Computed values

r²SCAN+rVV10 gives Ho2CdS4 (space group #227) a vibrational free energy (50 K) of 33 meV/atom, a vibrational free energy (100 K) of 29 meV/atom, a vibrational free energy (200 K) of 9 meV/atom, a vibrational free energy (298 K) of -20 meV/atom, a vibrational free energy (600 K) of -154 meV/atom and a vibrational free energy (1000 K) of -390 meV/atom.
r²SCAN gives ordered Hg0.25Zn0.75S (space group #215) a vibrational free energy (50 K) of 35 meV/atom, a vibrational free energy (100 K) of 31 meV/atom, a vibrational free energy (200 K) of 12 meV/atom, a vibrational free energy (298 K) of -17 meV/atom, a vibrational free energy (600 K) of -149 meV/atom and a vibrational free energy (1000 K) of -382 meV/atom.